LiYTe2 in P-3m1 was studied in HSE06, where its theoretical minimum direct band gap equals 2.47 eV.